First-principles data

formula & theory & remark & activation barrier from the adsorbed reactant [eV] \\
\hline
CH2NH2* decomposition to CH2NH* + H* on the Si termination of C49-TiSi2(021) in the a < c < b cell setting & optB88-vdW//rev-vdW-DF2 & the same calculation in rev-vdW-DF2 missed its lab check; the surface itself rearranges & 1.20 \\